[r²SCAN] orthorhombic In2NiY (Cmcm): DOS at the Fermi level = 0.41 per eV per atom
[r²SCAN] tetragonal Zn2Pt4MgGe (P4/mmm): DOS at the Fermi level = 0.24 per eV per atom
[r²SCAN] C15 Zn2Mg: DOS at the Fermi level = 0.18 per eV per atom
[r²SCAN] hexagonal RhFe3Sc2 (P6_3/mmc): DOS at the Fermi level = 0.53 per eV per atom
[r²SCAN] hexagonal InPt3Pd3 (P6_3/m): DOS at the Fermi level = 1.33 per eV per atom
[r²SCAN] tetragonal Zn2Rh5U (I4/mmm): DOS at the Fermi level = 0.48 per eV per atom
[r²SCAN] tetragonal Pd2CeSi2 (I4/mmm): DOS at the Fermi level = 0.63 per eV per atom
[r²SCAN] tetragonal ScBaGe (P4/nmm): DOS at the Fermi level = 0.40 per eV per atom
[r²SCAN] orthorhombic In2Ti5Sc (Amm2): DOS at the Fermi level = 0.60 per eV per atom
[r²SCAN] orthorhombic InIrGe (Pnma): DOS at the Fermi level = 0.42 per eV per atom
[r²SCAN] tetragonal RhMoZrHf (P4mm): DOS at the Fermi level = 0.81 per eV per atom
[r²SCAN] orthorhombic Ga3Ni5Ba (Cmcm): DOS at the Fermi level = 0.44 per eV per atom
[r²SCAN] La2FeNiGe4 (Amm2): DOS at the Fermi level = 0.39 per eV per atom
[r²SCAN] monoclinic Au2Pt3Pd4 (C2/m): DOS at the Fermi level = 1.23 per eV per atom
[r²SCAN] tetragonal Ag3CuSc4 (P4/mmm): DOS at the Fermi level = 0.67 per eV per atom
[r2SCAN+U] La2MnAlO6 (P4/mmm): DOS at the Fermi level = 0.078 per eV per atom
[r²SCAN] cubic InMgF6 (Fm-3m): DOS at the Fermi level = 0.80 per eV per atom
[r2SCAN+rVV10] orthorhombic NaTeBr4 (Cccm): DOS at the Fermi level = 0.12 per eV per atom
[r²SCAN] tetragonal Pd3MgSr2Sb4 (P-4m2): DOS at the Fermi level = 0.36 per eV per atom
[r²SCAN] La8Co4Au (C2/m): DOS at the Fermi level = 0.75 per eV per atom
[r²SCAN] trigonal Pd3Rh2Fe4 (P-3m1): DOS at the Fermi level = 0.73 per eV per atom
[r²SCAN] orthorhombic ScCa3Se4 (Cmmm): DOS at the Fermi level = 0.31 per eV per atom
[r²SCAN] tetragonal GaPt12Mg3 (P4/mmm): DOS at the Fermi level = 0.83 per eV per atom
[r²SCAN] Ni3Cu (Cmmm): DOS at the Fermi level = 0.97 per eV per atom